DFT results

- Sr2Ru3O10 (C2/m): r²SCAN largest atomic moment 0.99 μB, magnetisation 0.00 T
- HoCuSb2 (P4/nmm): r²SCAN (remark: 4f moments left out) net moment 0.00 μB per atom